CsKPdH2 (space group I4mm, No. 107), (110) surface, 9.0-Å-thick slab by TPSS -> CBM depth below vacuum 1.5 eV
MgCd3Se2Te2 (space group P3m1, No. 156), Cl dopant on a Se site (site 1 of 4), 1/12 substitution by WC (remark: doubtful: it includes the strain energy of another functional's geometry) -> substitutional energy 0.5 eV
GaAl3As4 (space group P3m1), neutral Al-on-As antisite (site 4 of 4), 32-atom cell, from the pure elements by DFT (r2SCAN) (remark: doubtful) -> formation energy E_f 3.8 eV
calcium metaplumbate (CaPbO3) (space group Pnma, No. 62), (001) surface, 8.5-Å-thick slab by MS0 -> IP 6.1 eV
Sr3TaGa2O9 (space group P-3m1, No. 164), Si dopant on a Ga site, 1/4 substitution by DFT (PBEsol) -> substitutional energy -4.4 eV
B5P2AsSb2 (space group C2, No. 5), (100) surface, 7.7-Å-thick slab by DFT (r2SCAN) -> average nearest-neighbor distance 2.037 Å, vertical distance between the film's topmost and bottommost nuclei 7.375 Å, separation of the closest pair of atoms 1.827 Å
Zr3Pd2Zn7 (space group C2/m), Y substituting for Zr (15-fold site), 1 in 9 by vdW-DF2 -> average DOS within approximately ±0.4 eV of the Fermi level 0.789 states/eV per atom
Ba2AgGa3 (space group Fmmm), K substituting for Ba (next to 2 Ag and 10 Ga), 1 in 8 by hybrid DFT (HSE06) -> substitutional energy 1.5 eV
MgIn2VO6 (space group R3, No. 146), neutral vanadium-on-Mg antisite defect, 40-atom simulation cell by DFT (r2SCAN) -> mean radial shift ⟨Δr⟩ of the defect's first neighbours (negative if inward) -0.080 Å, largest displacement magnitude among host-lattice atoms 0.095 Å
FeNi2 (space group I4/mmm, No. 139), (110) surface, 5.2-Å-thick slab by r2SCAN+rVV10 -> vacuum work function 4.8 eV
scandium aluminate perovskite, Mo dopant on an Al site, 1/8 substitution by DFT (PBEsol) -> theoretical E_LUMO − E_HOMO 0.920 eV
Ga4VO8 (space group C2/m, No. 12), Si dopant on a Ga site (4-fold site), 1/8 substitution by r2SCAN+rVV10 -> net spin magnetic moment per cell 3 μ_B, largest local spin magnetic moment μ_spin 1.235 μ_B